Crystal & Space group & System & Method & Remark & Result \\
\hline
GaBP2 & P3m1, #156 & B-site Zn (site 2 of 2), 1 out of 8 & DFT (PBEsol) & - & substitution energy 0.07 eV \\
trigonal Pb₆S₂Se₃Te & P3̄m1 & neutral antisite Te on the S sublattice (TeS), 48-atom cell, μi = μi(pure element) & r2SCAN meta-GGA & - & defect formation energy 0.59 eV \\
CrSeI & P21/m & sheet, 1 layer & HSE12s & - & ionization energy 5.97 eV \\
hexagonal Zr₂MoB₆ & P6/mmm & neutral missing Zr atom (VZr), 27-atom cell, μi = μi(pure element) & optB86b-vdW & doubtful: it includes the strain energy of another functional's geometry & defect formation energy 3.75 eV \\
(1 1 0) orthorhombic YAlC surface & Cmcm & film thickness 16.2 Å & r2SCAN+SOC & doubtful: it includes the strain energy of another functional's geometry & surface energy 2.17 J/m2 \\
monoclinic BaTeSe₂ & C2/c & - & PET-OMat-S (machine-learned potential) & - & volume 34.4 Å³/atom \\
In2GaSe2S & P3m1 & - & r2SCAN+D3(BJ) & - & lattice constant a 3.878 Å; lattice constant c 24.65 Å \\
cotunnite HfO2 & Pnma & Mn substituting for Hf, 1 in 8 & r2SCAN meta-GGA & - & net spin moment of the cell 3 μB \\
orthorhombic ordered Nb₀.₅Ta₀.₅W & Immm & - & r2SCAN meta-GGA & - & lattice constant a 3.221 Å; lattice constant b 4.576 Å; lattice constant c 9.097 Å; density 15.89 g/cm³; mean distance to the nearest neighbour 2.782 Å; mean distance from Ta to its 8 nearest neighbours 2.797 Å \\
Fe₂Co₃Ni₂ & - & (100) thin film, roughly 8 angstroms thick, using the ordered phase's crystallographic axes & r2SCAN meta-GGA & - & computed band gap 0.00 eV \\
(1 0 0) monoclinic Ge₂Si₅ surface & C2/m & 15.7 Å layer with hydrogen surface passivation & HSE06 hybrid DFT & - & computed band gap 1.43 eV \\
rhombohedral Ga₂SnI₆ & R3 & In on the Sn site (InSn), 1-in-4 replacement & MS1 & - & net spin moment of the cell 0.999 μB; largest spin moment on one atom 0.312 μB \\